Computed values

[PET-OMat-S (machine-learned potential)] Co₂Zn₂Ga (#127), (100)-oriented surface, 8.8 Å thin film: surface energy = 1.61 J/m2
[PET-OMat-S+D3(BJ) (machine-learned potential)] Ce₂N₂Se (#164), (112̄0)-oriented surface, 7.8 Å thin film: surface energy = 1.23 J/m2
[r²SCAN] CaMgNi3O8 (Cm): mean electron effective mass = 1.80 m_e
[HISS] Cd₃ZnS₃Te (#8), (010)-oriented surface, 6.2 Å thin film: ionization energy = 6.67 eV
[HSE] Zr3Pd3GeSi2 (Imm2): median energy of the optical transitions = 3.432 eV
[GGA-PBEsol] NiTeO₄ (#74), (110)-oriented surface, 6.4 Å thin film (remark: not the ground state): electron affinity = 5.56 eV
[PET-OMat-S (machine-learned potential)] TiTaPt₂Al₄ (#25): volume = 15.7 Å³/atom
[HSE] MgInAl (#129), (100)-oriented surface, 9.3 Å thin film (remark: doubtful: it includes the strain energy of another functional's geometry): surface energy = 0.59 J/m2
[GGA-PBEsol] In₂CrAlO₆ (#146), substitutional F impurity at the O site (site 2 of 2), with 8.33% fluorine (remark: doubtful: the moment doesn't fit the electron count, so bands are partly filled on this k-mesh): net spin moment of the cell = 6.394 μB, largest spin moment on one atom = 2.655 μB
[PBEsol+SOC] Bi₂FeAlO₆ (#148), neutral Al-on-Fe antisite defect, cell size N_atoms = 40 (remark: not the ground state): net spin moment of the cell = 14.98 μB, largest spin moment on one atom = 3.960 μB, largest orbital moment on one atom, in size = 0.020 μB
[rVV10] Cu2GeSeTe2 (Imm2), (010) surface, 12.3 Å film: theoretical band gap = 0.00 eV
[AM05] TiNbAl₂ (#123): density of states within about 0.4 eV of the Fermi level = 0.630 states/eV per atom
[r²SCAN] Fe₂Ni₉Cu (#123), neutral Cu-on-Fe antisite defect, 48-atom cell, μi = μi(pure element) (remark: doubtful: it includes the strain energy of another functional's geometry): formation energy = 0.74 eV
[r²SCAN] Li₂TiO₃ (#15): lattice constant a = 5.146 Å, lattice constant b = 8.572 Å, lattice constant c = 5.033 Å, density = 3.539 g/cm³, mean distance to the nearest neighbour = 1.983 Å, β of the conventional cell = 111.9 °; vs expt.: Li2TiO3 (β, C2/c): density 3.411 g/cm³ (ceramic, biphasic sample, nominal 90 mol% Li2TiO3 in Li4SiO4, XRD Rietveld refinement)
[r²SCAN] chalcopyrite MgSiAs2 (I-42d), Co substituting for Si, 1 in 10: lattice constant a = 5.916 Å, lattice constant c = 10.67 Å, mean distance from the doped site to its 4 nearest neighbours = 2.319 Å, change in volume per atom = -0.190 %
[r²SCAN+SOC] NbIr (#123), substitutional Rh impurity at the Nb site, with 6.25% rhodium: density of states within about 0.4 eV of the Fermi level = 0.732 states/eV per atom